- HfNbRe2 (space group C2/m): SCAN electronic density of states near the Fermi level (within about 0.2 eV) 0.496 states/eV per atom, Fermi-surface average of vF 6.447 10⁵ m/s
- MoSeTe, sheet, +1.2% equibiaxial in-plane strain: PBEsol (remark: doubtful) conduction band minimum below the vacuum level 4.29 eV
- La2YLuO6 (space group P3m1): PBEsol elastic stiffness constant C33 155.3 GPa, elastic stiffness constant C44 72.72 GPa, Poisson's ratio (Hill) 0.380, longitudinal acoustic velocity (polycrystalline average) 4.973 km/s, vt (polycrystal) 2.185 km/s, elastic Debye temperature θD 302.2 K
- In7P5As2 (space group R3m), +1.5% biaxial strain in the (0001) plane: PBE+D3(BJ) volume per atom 27.2 A^3/atom
- ordered MgS0.5Te0.5 (space group P4/mmm, tetragonal): HSE03 calculated bandgap energy 1.55 eV
- cubic PbTiO3: r2SCAN calculated bandgap energy 1.92 eV
- HfW (space group R-3m, rhombohedral): PBEsol E_f 0.43 eV atom⁻¹
- NaInFe4O8 (space group F-43m, cubic): PBEsol (remark: not the ground state; doubtful: the average over energy may be far from the value at the Fermi level itself, and can even change the other way) electronic density of states near the Fermi level (within about 0.4 eV) 0.832 states/eV per atom, spin polarisation near the Fermi level -6.26 %